{"compound": "amorphous InZnO_x (In/Zn = 1/3)", "system": "O atom (neighbours Zn at 1.84 Å (which has 3 O), Zn at 2.01 Å (4 O), Zn at 2.08 Å (4 O), Zn at 2.35 Å (5 O); 3.54 Å from the defect) at an O vacancy (charge +2; the missing O was bonded to 1 In and 3 Zn; nearest metals In at 2.1 Å, Zn at 2.3 Å, Zn at 2.7 Å, Zn at 3.1 Å and Zn at 3.2 Å), spectral broadening 1 eV, measured ZnO peak used as the energy calibration standard", "method": "LAK with a full core hole on r2SCAN geometries", "remark": "not checked against measurements; a learned potential made the glass", "σ_peak (O K-edge absorption, 1st of 4 peaks) [Mb]": 0.97, "O K-edge absorption cross section at the 2nd of 4 peaks [Mb]": 0.54, "O K-edge XAS peak height (absolute cross section, 3rd of 4 peaks) [Mb]": 0.51, "maximum cross-section of the 4th of 4 peaks in the O K-edge absorption spectrum [Mb]": 0.46}
{"compound": "gas-phase ion-pair formation e⁻ + HfF4(PMe3) → HfF3(PMe3)⁺ + F⁻ + e⁻", "method": "B2GP-PLYP-D3(BJ)//ωB97X-D3(BJ)", "remark": "not checked against measurements", "thermodynamic threshold energy at 0 K [eV]": 8.87}